Computed values

* tetragonal VHfTaC3 [I4mm, no. 107]: mBEEF DOS within ~0.2 eV of EF 0.476 states/eV per atom
* tetragonal HfTi2ZrO [P4/mmm, no. 123]: DFT-PBEsol DOS within ~0.4 eV of EF 0.916 states/eV per atom
* MgPb2SSe2 [Imm2], (100) surface, 4.1 Å film: DFT-r2SCAN calculated band gap 2.3 eV
* monoclinic AlB3PSbAs2 [Cm, no. 8]: PET-MAD-S 1.6 (machine-learned potential) vL (polycrystal) 6.618 km s⁻¹, transverse acoustic velocity vT in polycrystalline form 4.003 km s⁻¹, Debye temperature from elastic constants 518.2 K
* orthorhombic MnAlGe [Pnma, no. 62], (100)-oriented surface, 6.2 Å film: DFT-PBEsol (remark: doubtful: a missing or small moment may come from starting with too little spin, or none) E_surf 2.4 J/m²
* orthorhombic ordered Mg0.5Zn0.5S [Pmc21, no. 26], (010)-oriented surface, 6.8 Å film: sX-LDA ionisation energy 7.0 eV
* Ti2PtNiSi2 [R3m], Ta substituting for Ti (10-fold site), 1 in 8: PET-MAD-S 1.6+D3(BJ) (machine-learned potential) substitution energy 0.9 eV
* NbMo2Pt [P42/mmc]: DFT-PBEsol length of lattice vector a 5.005 Å, unit-cell parameter c 5.030 Å
* monoclinic Sr2AlGeAs [P21/m, no. 11], (100)-oriented surface, 14.6 Å film: DFT-HSE06 average nearest-neighbour interatomic distance 2.679 Å, vertical distance between the film's topmost and bottommost nuclei 12.62 Å, shortest nearest-neighbor distance 2.362 Å
* monoclinic ordered MgBr0.5I1.5 [Pm, no. 6], neutral I vacancy defect (site 1 of 3), 24-atom cell: HSE12 calculated width of the largest electronic gap close to EF 2.275 eV, calculated HOMO-LUMO gap 1.465 eV, total spin moment per cell 1 Bohr magnetons, highest spin moment of any atom 0.043 Bohr magnetons
* monoclinic Pd2Au2Ag3 [C2/m, no. 12], (110)-oriented surface, 11.0 Å film: r2SCAN+SOC E_surf 1.4 J/m²
* monoclinic CoAuCu4Sn6 [C2/m, no. 12], (100)-oriented surface, 6.2 Å film: HSE12 DOS within ~0.2 eV of EF 0.334 states/eV per atom